Computed values

[transition-state theory on ωB97M-V//PBE0-D3(BJ)] the gas-phase reaction TaMe5 + H2O → TaMe4(OH) + CH4 (remark: not checked against measurements; the barrier from the reactants' complex may be much higher): log10 of the rate per molecule in s⁻¹ at a co-reactant partial pressure of 100 Pa and 200 °C = 0.4, log10 of the rate per molecule in s⁻¹ at a co-reactant partial pressure of 100 Pa and 300 °C = 0.7, log10 of the rate per molecule in s⁻¹ at a co-reactant partial pressure of 100 Pa and 400 °C = 0.9